Relaxed structures from a DFT study of CO on Se's site in free-standing monolayer 2H-MoSe2

They can include metastable forms and reference structures, such as a clean host or a free molecule. Learned potentials proposed many of the starting structures, and made any amorphous part.

A slab (CMo36OSe71, charge -2), relaxed in r2SCAN+rVV10:
109
Lattice="19.822 0 0 -9.911 17.1663 0 0 0 19" pbc="T T F"
Se 0.001 1.907 7.385
Se 3.323 1.892 7.509
Se 16.502 1.893 7.51
Se -1.649 4.792 7.509
Se 1.648 4.79 7.51
Se -8.238 16.205 7.51
Se 8.237 16.203 7.509
Se 6.611 1.901 7.576
Se 9.912 1.903 7.594
Se 13.213 1.901 7.576
Se 4.949 4.764 7.565
Se 8.258 4.764 7.591
Se 11.564 4.764 7.591
Se 14.873 4.764 7.565
Se -3.3 7.634 7.576
Se 0 7.646 7.561
Se 3.3 7.634 7.576
Se 6.604 7.63 7.591
Se 9.911 7.629 7.596
Se 13.219 7.63 7.591
Se -4.952 10.492 7.593
Se -1.65 10.497 7.589
Se 1.651 10.497 7.589
Se 4.953 10.492 7.593
Se 8.257 10.493 7.591
Se 11.566 10.493 7.591
Se -3.297 13.349 7.589
Se 3.298 13.349 7.589
Se -6.601 13.352 7.576
Se 0 13.351 7.594
Se 6.601 13.351 7.576
Se 9.911 13.359 7.565
Se -4.941 16.204 7.562
Se -1.646 16.208 7.589
Se 1.647 16.208 7.589
Se 4.942 16.204 7.562
Mo -0.002 0.061 9.104
Mo -1.596 2.832 9.103
Mo 1.6 2.827 9.103
Mo 3.301 0.002 9.186
Mo 16.523 0.001 9.186
Mo 4.934 2.849 9.207
Mo 14.889 2.849 9.207
Mo 8.253 2.855 9.244
Mo 11.57 2.855 9.244
Mo -3.283 5.708 9.207
Mo -0.001 5.718 9.185
Mo 3.283 5.708 9.207
Mo 6.597 5.715 9.237
Mo 9.911 5.718 9.248
Mo 13.225 5.716 9.237
Mo -4.947 8.58 9.244
Mo -1.647 8.583 9.234
Mo 1.648 8.583 9.234
Mo 4.947 8.579 9.244
Mo 8.257 8.584 9.248
Mo 11.566 8.584 9.248
Mo -3.3 11.446 9.249
Mo 0 11.445 9.249
Mo 3.301 11.446 9.249
Mo -6.605 11.453 9.244
Mo 6.606 11.452 9.244
Mo 9.911 11.456 9.237
Mo -8.26 14.33 9.207
Mo -4.952 14.308 9.234
Mo -1.65 14.304 9.249
Mo 1.651 14.304 9.249
Mo 4.953 14.309 9.234
Mo 8.261 14.33 9.207
Mo -3.305 17.161 9.234
Mo 0 17.162 9.249
Mo 3.306 17.162 9.234
C 0 1.908 10.393
Se 3.208 1.913 10.829
Se 16.616 1.914 10.827
Se -1.609 4.682 10.829
Se 1.609 4.68 10.827
Se -8.313 16.294 10.828
Se 8.313 16.293 10.829
Se 6.574 1.905 10.886
Se 9.912 1.906 10.901
Se 13.249 1.905 10.886
Se 4.92 4.748 10.871
Se 14.902 4.748 10.871
Se 8.247 4.763 10.898
Se 11.575 4.763 10.898
Se -3.285 7.6 10.885
Se 0 7.595 10.874
Se 3.285 7.6 10.886
Se 6.597 7.621 10.898
Se 9.911 7.629 10.903
Se 13.225 7.621 10.898
Se -4.955 10.49 10.901
Se -1.65 10.481 10.902
Se 1.651 10.481 10.902
Se 4.955 10.49 10.901
Se 8.261 10.503 10.898
Se 11.561 10.503 10.898
Se -6.623 13.381 10.886
Se -3.31 13.357 10.902
Se 0 13.351 10.906
Se 3.311 13.357 10.902
Se 6.623 13.381 10.886
Se 9.912 13.392 10.872
Se -4.984 16.229 10.874
Se -1.66 16.215 10.902
Se 1.661 16.215 10.902
Se 4.985 16.229 10.874
O -0.001 1.908 11.615

A slab (CMo36OSe71, charge -2, net moment 2 μB), relaxed in r2SCAN+rVV10:
109
Lattice="19.822 0 0 -9.911 17.1663 0 0 0 19" pbc="T T F"
Se 0.001 1.899 7.397
Se 3.322 1.894 7.498
Se 16.501 1.894 7.497
Se -1.647 4.779 7.509
Se 1.648 4.778 7.509
Se 0.001 7.638 7.549
Se -8.251 16.208 7.51
Se 4.945 16.206 7.55
Se 8.253 16.208 7.51
Se 6.61 1.906 7.562
Se 9.912 1.906 7.574
Se 13.213 1.906 7.561
Se 4.955 4.766 7.551
Se 8.259 4.766 7.574
Se 11.564 4.766 7.574
Se 14.868 4.766 7.551
Se -3.3 7.631 7.561
Se 3.302 7.63 7.561
Se 6.607 7.629 7.574
Se 9.912 7.63 7.578
Se 13.216 7.63 7.573
Se -4.954 10.491 7.576
Se -1.651 10.492 7.572
Se 1.653 10.491 7.572
Se 4.956 10.491 7.576
Se 8.259 10.492 7.575
Se 11.565 10.491 7.575
Se -3.299 13.348 7.571
Se 3.3 13.348 7.571
Se -6.604 13.351 7.562
Se 0.001 13.351 7.575
Se 6.606 13.351 7.561
Se 9.912 13.358 7.557
Se -4.944 16.206 7.55
Se -1.648 16.209 7.571
Se 1.649 16.209 7.57
Mo 0 0.062 9.121
Mo -1.615 2.81 9.107
Mo 1.616 2.81 9.107
Mo 3.301 0.015 9.176
Mo 6.605 0 9.215
Mo 9.912 0 9.227
Mo 13.218 0.001 9.215
Mo 16.522 0.015 9.176
Mo 4.931 2.853 9.197
Mo 8.254 2.856 9.225
Mo 11.569 2.857 9.225
Mo 14.892 2.852 9.196
Mo -3.29 5.706 9.193
Mo 0.001 5.713 9.178
Mo 3.291 5.706 9.193
Mo 6.599 5.717 9.22
Mo 9.912 5.721 9.23
Mo 13.224 5.717 9.22
Mo -4.949 8.577 9.225
Mo -1.646 8.576 9.217
Mo 1.647 8.576 9.217
Mo 4.95 8.578 9.225
Mo 8.258 8.582 9.23
Mo 11.565 8.583 9.23
Mo -3.301 11.444 9.228
Mo 0.001 11.442 9.229
Mo 3.303 11.444 9.228
Mo -6.608 11.452 9.226
Mo 6.609 11.452 9.226
Mo 9.912 11.455 9.223
Mo -8.259 14.326 9.199
Mo -4.956 14.307 9.217
Mo -1.652 14.304 9.228
Mo 1.653 14.304 9.228
Mo 4.958 14.307 9.216
Mo 8.26 14.326 9.199
C 0.001 2.025 10.397
Se 3.224 1.909 10.83
Se 16.598 1.909 10.829
Se -1.623 4.689 10.813
Se 1.624 4.688 10.813
Se -8.294 16.279 10.82
Se 8.294 16.28 10.819
Se 6.579 1.908 10.866
Se 9.912 1.908 10.88
Se 13.244 1.908 10.866
Se 4.93 4.754 10.858
Se 8.25 4.764 10.878
Se 11.573 4.764 10.878
Se 14.893 4.754 10.857
Se -3.288 7.601 10.866
Se 0.001 7.597 10.86
Se 3.29 7.601 10.866
Se 6.6 7.622 10.879
Se 9.912 7.629 10.884
Se 13.223 7.622 10.879
Se -4.955 10.489 10.88
Se -1.651 10.479 10.879
Se 1.652 10.479 10.879
Se 4.956 10.49 10.88
Se 8.261 10.499 10.879
Se 11.562 10.499 10.88
Se -6.62 13.374 10.87
Se -3.309 13.355 10.879
Se 0.001 13.351 10.882
Se 3.31 13.355 10.879
Se 6.621 13.374 10.87
Se 9.912 13.385 10.86
Se -4.979 16.229 10.856
Se -1.659 16.215 10.878
Se 1.661 16.215 10.878
Se 4.98 16.229 10.855
O -0.001 1.883 11.603

A slab (CMo36OSe71, charge -2), relaxed in HSE06:
109
Lattice="19.6876 0 0 -9.8438 17.05 0 0 0 19" pbc="T T F"
Se 0 1.894 7.388
Se 3.301 1.877 7.514
Se 16.388 1.877 7.515
Se -1.635 4.762 7.514
Se 1.635 4.761 7.515
Se -8.179 16.095 7.515
Se 8.178 16.094 7.514
Se 6.566 1.889 7.581
Se 9.844 1.891 7.597
Se 13.122 1.889 7.581
Se 4.917 4.733 7.569
Se 8.202 4.732 7.595
Se 11.485 4.733 7.595
Se 14.77 4.733 7.569
Se -3.278 7.583 7.581
Se 0 7.596 7.566
Se 3.278 7.583 7.581
Se 6.559 7.579 7.595
Se 9.844 7.578 7.6
Se 13.129 7.579 7.595
Se -4.919 10.421 7.597
Se -1.639 10.426 7.594
Se 1.64 10.426 7.594
Se 4.919 10.421 7.597
Se 8.201 10.422 7.595
Se 11.487 10.422 7.595
Se -6.556 13.261 7.581
Se -3.274 13.258 7.594
Se 0 13.261 7.599
Se 3.275 13.258 7.594
Se 6.556 13.261 7.581
Se 9.844 13.266 7.569
Se -4.906 16.094 7.566
Se -1.635 16.098 7.594
Se 1.635 16.098 7.594
Se 4.906 16.094 7.566
Mo -0.001 0.06 9.099
Mo -1.588 2.813 9.099
Mo 1.59 2.81 9.1
Mo 3.281 0.001 9.183
Mo 16.408 0 9.183
Mo 4.901 2.833 9.204
Mo 8.197 2.837 9.241
Mo 11.491 2.837 9.241
Mo 14.787 2.833 9.204
Mo -3.263 5.669 9.204
Mo -0.001 5.682 9.183
Mo 3.263 5.669 9.204
Mo 6.553 5.678 9.234
Mo 9.844 5.68 9.245
Mo 13.135 5.678 9.234
Mo -4.915 8.522 9.241
Mo -1.636 8.526 9.231
Mo 1.636 8.526 9.231
Mo 4.915 8.522 9.241
Mo 8.201 8.526 9.245
Mo 11.487 8.526 9.245
Mo -6.561 11.374 9.241
Mo -3.278 11.368 9.246
Mo 0 11.368 9.247
Mo 3.279 11.368 9.246
Mo 6.562 11.374 9.241
Mo 9.844 11.377 9.234
Mo -8.206 14.231 9.204
Mo -4.919 14.212 9.231
Mo -1.639 14.208 9.247
Mo 1.64 14.208 9.247
Mo 4.919 14.212 9.231
Mo 8.206 14.231 9.204
Mo -3.282 17.045 9.231
Mo 0 17.047 9.246
Mo 3.283 17.046 9.231
C 0.001 1.894 10.396
Se 3.186 1.9 10.817
Se 16.502 1.901 10.816
Se 1.598 4.65 10.816
Se -1.599 4.651 10.817
Se -8.257 16.182 10.816
Se 8.256 16.182 10.817
Se 6.529 1.894 10.874
Se 9.844 1.894 10.89
Se 13.16 1.894 10.874
Se 4.888 4.717 10.862
Se 8.192 4.731 10.888
Se 11.496 4.732 10.887
Se 14.799 4.717 10.861
Se -3.264 7.548 10.874
Se 0 7.545 10.865
Se 3.264 7.548 10.874
Se 6.553 7.57 10.887
Se 9.844 7.578 10.892
Se 13.135 7.57 10.887
Se -4.922 10.419 10.89
Se -1.639 10.41 10.892
Se 1.64 10.41 10.892
Se 4.922 10.419 10.89
Se 8.205 10.432 10.887
Se 11.483 10.432 10.887
Se -6.579 13.291 10.874
Se -3.288 13.266 10.892
Se 0 13.261 10.897
Se 3.289 13.266 10.892
Se 6.58 13.291 10.874
Se 9.844 13.3 10.861
Se -4.95 16.119 10.865
Se -1.649 16.106 10.892
Se 1.649 16.106 10.892
Se 4.95 16.119 10.864
O -0.001 1.894 11.612

A slab (CMo36OSe71, charge +2), relaxed in HSE06:
109
Lattice="19.6876 0 0 -9.8438 17.05 0 0 0 19" pbc="T T F"
Se -0.015 1.886 7.281
Se 6.559 1.893 7.32
Se 9.841 1.897 7.314
Se 13.122 1.903 7.302
Se 16.407 1.932 7.266
Se -1.667 4.729 7.283
Se 4.913 4.73 7.327
Se 8.198 4.737 7.315
Se 11.479 4.739 7.311
Se 14.758 4.744 7.311
Se -3.29 7.578 7.317
Se -0.008 7.567 7.328
Se 3.278 7.575 7.32
Se 6.561 7.573 7.315
Se 9.841 7.576 7.314
Se 13.119 7.579 7.314
Se -4.926 10.417 7.318
Se -1.645 10.415 7.318
Se 1.639 10.415 7.315
Se 4.923 10.415 7.315
Se 8.203 10.412 7.311
Se 11.483 10.413 7.314
Se -6.566 13.253 7.317
Se -3.287 13.259 7.317
Se -0.001 13.26 7.316
Se 3.287 13.262 7.308
Se 6.568 13.254 7.302
Se 9.847 13.25 7.311
Se -8.223 16.084 7.283
Se -4.935 16.101 7.328
Se -1.645 16.103 7.315
Se 1.644 16.106 7.308
Se 4.943 16.115 7.306
Se 8.236 16.084 7.266
Se 3.246 1.899 7.353
Se 1.628 4.703 7.353
Mo 16.468 0.035 8.928
Mo -1.64 2.851 8.907
Mo -9.836 17.046 8.907
Mo 3.244 0.011 8.968
Mo 6.558 0.001 8.971
Mo 9.845 0.001 8.963
Mo 13.137 0.011 8.953
Mo 1.533 2.78 9.046
Mo 4.917 2.832 8.981
Mo 8.198 2.845 8.968
Mo 11.487 2.846 8.962
Mo 14.772 2.843 8.955
Mo -0.009 5.645 8.969
Mo 3.271 5.684 8.981
Mo 6.558 5.681 8.972
Mo 9.84 5.682 8.966
Mo 13.119 5.685 8.965
Mo 16.404 5.678 8.968
Mo -1.651 8.519 8.972
Mo 1.64 8.52 8.971
Mo 4.922 8.519 8.968
Mo 8.2 8.522 8.966
Mo 11.48 8.522 8.967
Mo 14.759 8.521 8.97
Mo -3.285 11.364 8.97
Mo -0.001 11.362 8.967
Mo 3.283 11.367 8.963
Mo 6.567 11.366 8.962
Mo 9.842 11.36 8.965
Mo 13.119 11.363 8.97
Mo -4.933 14.202 8.972
Mo -1.645 14.209 8.966
Mo 1.648 14.212 8.96
Mo 4.938 14.212 8.953
Mo 8.208 14.213 8.955
Mo 11.479 14.209 8.968
Se 3.307 1.874 10.639
Se 6.573 1.888 10.627
Se 9.847 1.895 10.615
Se 13.131 1.895 10.61
Se 16.449 1.907 10.58
Se -1.649 4.705 10.607
Se 4.927 4.739 10.631
Se 8.204 4.737 10.622
Se 11.481 4.735 10.618
Se 14.754 4.734 10.614
Se 1.636 4.768 10.639
Se -3.29 7.575 10.622
Se -0.011 7.565 10.616
Se 3.281 7.589 10.627
Se 6.564 7.578 10.622
Se 9.841 7.576 10.62
Se 13.118 7.576 10.621
Se -4.926 10.417 10.621
Se -1.642 10.419 10.621
Se 1.641 10.422 10.619
Se 4.924 10.422 10.615
Se 8.201 10.416 10.618
Se 11.479 10.414 10.621
Se -6.569 13.255 10.622
Se -3.283 13.26 10.621
Se 0.005 13.264 10.613
Se 3.292 13.271 10.609
Se 6.566 13.266 10.61
Se 9.836 13.252 10.614
Se -8.234 16.111 10.607
Se -4.938 16.099 10.616
Se -1.638 16.102 10.618
Se 1.655 16.107 10.609
Se 4.963 16.126 10.585
Se 8.236 16.133 10.58
C 0.489 2.177 10.689
O 0.087 1.945 11.734

A slab (CMo36OSe71, charge +1, net moment 1 μB), relaxed in HSE06:
109
Lattice="19.6876 0 0 -9.8438 17.05 0 0 0 19" pbc="T T F"
Se -0.014 1.894 7.344
Se 8.214 16.09 7.341
Se 3.267 1.885 7.404
Se 6.556 1.896 7.406
Se 9.842 1.898 7.402
Se 13.125 1.904 7.394
Se 16.406 1.926 7.359
Se -1.658 4.719 7.38
Se 1.639 4.726 7.402
Se 4.919 4.736 7.401
Se 8.202 4.739 7.401
Se 11.482 4.741 7.401
Se 14.764 4.743 7.399
Se -3.285 7.576 7.403
Se -0.004 7.57 7.406
Se 3.283 7.58 7.4
Se 6.564 7.578 7.4
Se 9.844 7.579 7.402
Se 13.124 7.58 7.404
Se -4.922 10.417 7.405
Se -1.642 10.415 7.404
Se 1.641 10.418 7.4
Se 4.924 10.419 7.399
Se 8.204 10.417 7.397
Se 11.486 10.418 7.401
Se -6.56 13.257 7.397
Se -3.281 13.259 7.404
Se 0 13.261 7.402
Se 3.284 13.262 7.394
Se 6.567 13.258 7.389
Se 9.846 13.258 7.391
Se -8.195 16.099 7.371
Se -4.918 16.099 7.402
Se -1.64 16.104 7.403
Se 1.642 16.107 7.396
Se 4.931 16.111 7.389
Mo 3.277 0.006 9.043
Mo 13.133 0.009 9.041
Mo 16.448 0.026 9.015
Mo 19.659 0.01 8.978
Mo 14.776 2.845 9.045
Mo 18.052 2.82 9.001
Mo 0.005 5.651 9.043
Mo 3.284 11.368 9.048
Mo 6.567 11.37 9.046
Mo 9.842 11.368 9.047
Mo -8.206 14.211 9.039
Mo 1.647 14.211 9.047
Mo 4.933 14.212 9.037
Mo 8.207 14.226 9.034
Mo 6.56 -0.001 9.054
Mo 9.846 0.002 9.05
Mo 1.572 2.815 9.071
Mo 4.909 2.846 9.054
Mo 8.2 2.845 9.052
Mo 11.487 2.846 9.05
Mo -3.279 5.678 9.053
Mo 3.275 5.68 9.052
Mo 6.559 5.684 9.052
Mo 9.842 5.686 9.053
Mo 13.124 5.684 9.053
Mo -1.644 8.517 9.055
Mo 1.641 8.521 9.051
Mo 4.923 8.524 9.051
Mo 8.203 8.526 9.051
Mo 11.483 8.526 9.054
Mo 14.765 8.522 9.056
Mo -6.564 11.368 9.053
Mo -3.281 11.364 9.055
Mo 0.002 11.364 9.052
Mo -4.926 14.207 9.053
Mo -1.64 14.209 9.053
C 0.417 2.054 10.584
Se 3.283 1.885 10.704
Se 6.559 1.896 10.702
Se 9.845 1.897 10.701
Se 13.132 1.895 10.696
Se 16.442 1.891 10.673
Se -1.634 4.695 10.678
Se 1.638 4.739 10.705
Se 4.921 4.74 10.706
Se 8.201 4.738 10.704
Se 11.483 4.737 10.704
Se 14.764 4.735 10.703
Se -3.281 7.573 10.707
Se -0.003 7.56 10.696
Se 3.282 7.58 10.702
Se 6.563 7.58 10.703
Se 9.842 7.58 10.705
Se 13.122 7.578 10.706
Se -4.924 10.42 10.705
Se -1.638 10.416 10.704
Se 1.643 10.419 10.701
Se 4.926 10.424 10.698
Se 8.203 10.424 10.701
Se 11.481 10.423 10.703
Se -6.571 13.266 10.701
Se -3.281 13.261 10.704
Se 0.006 13.262 10.7
Se 3.292 13.269 10.694
Se 6.571 13.274 10.69
Se 9.84 13.269 10.69
Se -8.238 16.124 10.668
Se -4.929 16.102 10.701
Se -1.638 16.104 10.703
Se 1.652 16.107 10.696
Se 4.953 16.121 10.673
Se 8.227 16.142 10.679
O 0.022 1.906 11.659

A slab (CMo36OSe71, charge +2), relaxed in rev-vdW-DF2:
109
Lattice="19.8217 0 0 -9.9108 17.1661 0 0 0 19" pbc="T T F"
Se -0.018 1.897 7.304
Se 16.519 1.94 7.331
Se -1.676 4.758 7.347
Se -8.281 16.198 7.348
Se 8.289 16.197 7.331
Se 3.281 1.911 7.388
Se 6.609 1.908 7.378
Se 9.91 1.911 7.38
Se 13.214 1.916 7.369
Se 1.644 4.747 7.388
Se 4.954 4.767 7.379
Se 8.261 4.772 7.377
Se 11.56 4.772 7.376
Se 14.859 4.777 7.375
Se -3.311 7.629 7.382
Se -0.007 7.622 7.388
Se 3.305 7.631 7.378
Se 6.611 7.629 7.377
Se 9.911 7.629 7.379
Se 13.21 7.632 7.38
Se -4.958 10.489 7.384
Se -1.655 10.487 7.381
Se 1.652 10.487 7.378
Se 4.958 10.488 7.38
Se 8.261 10.486 7.376
Se 11.563 10.485 7.38
Se -6.611 13.345 7.382
Se -3.308 13.35 7.381
Se 6.615 13.346 7.369
Se 9.915 13.341 7.374
Se -0.001 13.351 7.382
Se 3.309 13.353 7.373
Se -4.965 16.21 7.387
Se -1.655 16.214 7.378
Se 1.656 16.216 7.373
Se 4.973 16.223 7.372
Mo -0.001 0.019 8.993
Mo 3.264 0.016 9.04
Mo 13.224 0.011 9.042
Mo 16.58 0.035 9.013
Mo -1.636 2.851 8.992
Mo 14.878 2.862 9.043
Mo -0.006 5.679 9.04
Mo 1.659 14.309 9.048
Mo 4.97 14.308 9.042
Mo 8.266 14.314 9.043
Mo 6.602 0.004 9.054
Mo 9.912 0.001 9.05
Mo 1.544 2.799 9.081
Mo 4.949 2.856 9.053
Mo 8.255 2.868 9.053
Mo 11.566 2.867 9.052
Mo 3.296 5.718 9.053
Mo 6.606 5.721 9.053
Mo 9.911 5.723 9.055
Mo 13.209 5.724 9.052
Mo 16.518 5.712 9.053
Mo -1.661 8.578 9.058
Mo 1.653 8.576 9.054
Mo 4.96 8.576 9.053
Mo 8.26 8.582 9.054
Mo 11.56 8.581 9.057
Mo 14.862 8.579 9.058
Mo -3.305 11.443 9.057
Mo 0 11.438 9.054
Mo 3.306 11.444 9.05
Mo 6.614 11.443 9.051
Mo 9.91 11.438 9.052
Mo 13.209 11.442 9.058
Mo -4.964 14.3 9.058
Mo -1.657 14.308 9.053
Mo 11.554 14.31 9.053
C 0.391 2.129 10.626
Se 3.304 1.902 10.727
Se 6.609 1.906 10.73
Se 9.912 1.909 10.724
Se 13.223 1.909 10.72
Se 16.564 1.919 10.692
Se -1.652 4.726 10.707
Se 1.648 4.77 10.727
Se 4.956 4.769 10.729
Se 8.26 4.771 10.73
Se 11.562 4.768 10.73
Se 14.859 4.766 10.723
Se -3.307 7.623 10.73
Se -0.007 7.605 10.718
Se 3.303 7.631 10.73
Se 6.61 7.628 10.73
Se 9.91 7.629 10.732
Se 13.21 7.628 10.733
Se -4.958 10.489 10.732
Se -1.651 10.489 10.731
Se 1.653 10.489 10.727
Se 4.958 10.491 10.724
Se 8.259 10.489 10.73
Se 11.56 10.488 10.733
Se 9.905 13.346 10.723
Se -6.614 13.352 10.73
Se -3.305 13.352 10.731
Se 0.004 13.353 10.723
Se 3.314 13.36 10.72
Se 6.613 13.358 10.72
Se -8.295 16.233 10.707
Se -4.98 16.218 10.718
Se -1.653 16.214 10.727
Se 1.665 16.217 10.72
Se 5 16.238 10.695
Se 8.292 16.246 10.692
O -0.015 1.894 11.696

A slab (CMo36OSe71, charge +1, net moment 1 μB), relaxed in rev-vdW-DF2:
109
Lattice="19.8217 0 0 -9.9108 17.1661 0 0 0 19" pbc="T T F"
Se -0.025 1.922 7.557
Se 3.324 1.904 7.586
Se 6.616 1.911 7.643
Se 1.647 4.777 7.625
Se 4.956 4.775 7.646
Se -6.606 13.342 7.643
Se -3.298 13.343 7.65
Se 9.905 13.348 7.646
Se -8.246 16.196 7.586
Se -4.944 16.206 7.632
Se -1.642 16.211 7.65
Se 8.249 16.212 7.625
Se 9.916 1.911 7.66
Se 13.222 1.911 7.674
Se 16.545 1.931 7.703
Se -1.66 4.733 7.703
Se 8.262 4.773 7.657
Se 11.564 4.772 7.669
Se 14.868 4.767 7.673
Se -3.303 7.621 7.674
Se -0.001 7.626 7.662
Se 3.306 7.628 7.659
Se 6.607 7.632 7.661
Se 9.908 7.631 7.662
Se 13.212 7.626 7.669
Se -4.956 10.485 7.66
Se -1.649 10.485 7.662
Se 1.656 10.486 7.662
Se 4.958 10.489 7.664
Se 8.256 10.489 7.661
Se 11.56 10.486 7.657
Se 0.006 13.348 7.658
Se 3.31 13.35 7.663
Se 6.61 13.35 7.66
Se 1.658 16.213 7.663
Se 4.958 16.214 7.662
Mo 0.028 0.027 9.242
Mo 1.642 2.824 9.242
Mo 3.285 0.011 9.274
Mo 6.608 0.002 9.313
Mo 9.913 0.001 9.331
Mo 13.22 -0.001 9.34
Mo 16.532 0 9.333
Mo 4.942 2.857 9.303
Mo 8.256 2.863 9.327
Mo 11.561 2.864 9.341
Mo 0.007 5.71 9.332
Mo 3.291 5.706 9.32
Mo 6.604 5.72 9.328
Mo 9.908 5.725 9.338
Mo 13.215 5.721 9.347
Mo -1.648 8.579 9.34
Mo 1.655 8.575 9.334
Mo 4.955 8.579 9.337
Mo 8.258 8.583 9.336
Mo 11.558 8.583 9.337
Mo 14.863 8.583 9.341
Mo -3.304 11.442 9.331
Mo 0.003 11.441 9.334
Mo 3.307 11.442 9.336
Mo 6.61 11.446 9.337
Mo 9.911 11.447 9.328
Mo 13.211 11.446 9.327
Mo -8.263 14.319 9.303
Mo -4.957 14.303 9.313
Mo -1.651 14.305 9.326
Mo 1.656 14.303 9.334
Mo 4.964 14.306 9.334
Mo 8.267 14.324 9.321
Mo -1.594 2.828 9.402
Mo 14.863 2.87 9.357
Mo 16.509 5.72 9.357
C 0.148 1.821 10.448
Se 3.263 1.902 10.96
Se 6.59 1.905 10.987
Se 9.901 1.907 11.006
Se 13.202 1.902 11.018
Se 16.496 1.884 11.01
Se 1.638 4.697 10.976
Se -1.643 4.8 11.01
Se 4.947 4.754 10.99
Se 8.251 4.766 11.005
Se 11.554 4.77 11.015
Se 14.858 4.773 11.037
Se -3.306 7.643 11.017
Se 0.009 7.621 11.01
Se 3.302 7.609 11.004
Se 6.605 7.624 11.008
Se 9.907 7.632 11.013
Se 13.209 7.636 11.015
Se -4.96 10.499 11.006
Se -1.65 10.493 11.008
Se 1.655 10.485 11.007
Se 4.958 10.489 11.01
Se 8.263 10.495 11.008
Se 11.56 10.498 11.005
Se -6.614 13.367 10.987
Se -3.309 13.357 10.996
Se -0.002 13.352 11.004
Se 3.309 13.351 11.007
Se 6.624 13.363 11.004
Se 9.919 13.366 10.99
Se -8.274 16.25 10.96
Se -4.979 16.226 10.968
Se -1.66 16.214 10.997
Se 1.651 16.21 11.008
Se 4.967 16.209 11.01
Se 8.314 16.26 10.977
O -0.477 2.183 11.443

A slab (CMo36OSe71, charge -2), relaxed in rev-vdW-DF2:
109
Lattice="19.8217 0 0 -9.9108 17.1661 0 0 0 19" pbc="T T F"
Se 0 1.907 7.37
Se 3.32 1.894 7.488
Se 16.503 1.895 7.49
Se -1.649 4.789 7.488
Se 1.648 4.788 7.489
Se 4.947 4.764 7.543
Se 14.874 4.764 7.543
Se 0 7.644 7.538
Se 9.911 13.361 7.543
Se -8.241 16.206 7.49
Se -4.943 16.205 7.539
Se 4.943 16.205 7.539
Se 8.239 16.205 7.489
Se 6.609 1.901 7.553
Se 9.911 1.903 7.569
Se 13.213 1.901 7.552
Se 8.257 4.764 7.567
Se 11.564 4.764 7.567
Se -3.299 7.634 7.552
Se 3.299 7.634 7.552
Se 6.603 7.63 7.567
Se 9.911 7.629 7.571
Se 13.219 7.63 7.567
Se -4.952 10.493 7.569
Se -1.651 10.497 7.564
Se 1.651 10.497 7.564
Se 4.952 10.492 7.569
Se 8.256 10.494 7.567
Se 11.565 10.494 7.567
Se -3.297 13.349 7.564
Se 3.298 13.349 7.564
Se -6.601 13.353 7.552
Se 0 13.351 7.569
Se 6.601 13.353 7.553
Se -1.647 16.208 7.564
Se 1.647 16.208 7.564
Mo -0.002 0.062 9.103
Mo -1.597 2.832 9.103
Mo 1.6 2.828 9.103
Mo 3.299 0.004 9.179
Mo 16.524 0.002 9.179
Mo 4.933 2.848 9.201
Mo 14.889 2.848 9.2
Mo 8.252 2.855 9.235
Mo 11.57 2.855 9.235
Mo -3.281 5.709 9.2
Mo -0.002 5.716 9.179
Mo 3.281 5.709 9.2
Mo 6.596 5.716 9.229
Mo 9.911 5.718 9.239
Mo 13.225 5.716 9.228
Mo -4.946 8.58 9.235
Mo -1.647 8.584 9.225
Mo 1.647 8.584 9.225
Mo 4.946 8.58 9.235
Mo 8.256 8.585 9.239
Mo 11.566 8.585 9.239
Mo -3.3 11.446 9.239
Mo 0 11.445 9.239
Mo 3.3 11.446 9.239
Mo -6.606 11.454 9.235
Mo 6.605 11.453 9.235
Mo 9.911 11.457 9.229
Mo -8.259 14.331 9.201
Mo -4.952 14.309 9.225
Mo -1.651 14.305 9.239
Mo 1.651 14.304 9.239
Mo 4.952 14.309 9.225
Mo 8.259 14.331 9.201
Mo -3.305 17.161 9.225
Mo 0 17.162 9.239
Mo 3.305 17.162 9.225
C -0.001 1.908 10.397
Se 3.208 1.913 10.84
Se 16.614 1.914 10.838
Se -1.61 4.684 10.84
Se 1.609 4.682 10.838
Se -8.313 16.293 10.839
Se 8.312 16.292 10.84
Se 6.574 1.905 10.893
Se 9.911 1.906 10.906
Se 13.248 1.905 10.893
Se 4.92 4.748 10.879
Se 14.901 4.748 10.879
Se 8.247 4.763 10.904
Se 11.574 4.763 10.904
Se -3.285 7.602 10.893
Se 0 7.595 10.881
Se 3.285 7.601 10.893
Se 6.597 7.622 10.904
Se 9.911 7.629 10.908
Se 13.225 7.622 10.904
Se -4.954 10.491 10.906
Se -1.65 10.482 10.908
Se 1.65 10.482 10.908
Se 4.954 10.491 10.906
Se 8.261 10.503 10.904
Se 11.561 10.503 10.904
Se -6.622 13.382 10.893
Se -3.31 13.357 10.908
Se 0 13.351 10.911
Se 3.31 13.357 10.908
Se 6.622 13.381 10.893
Se 9.911 13.392 10.879
Se -4.985 16.229 10.882
Se -1.66 16.215 10.908
Se 1.66 16.215 10.908
Se 4.985 16.23 10.881
O -0.002 1.908 11.63
